DFT results

Within r2SCAN, a Si dangling bond (backed by three O) near the interface of SiO2 on Si0.5Ge0.5(001) strained to Si (3.6 Å into the amorphous SiO2 from interface 2, total charge 0, reaction: Si-F + H2O → Si-OH + HF) (remark: one path at one site in one model; not checked against measurements) is found to have a forward barrier of 1.27 eV.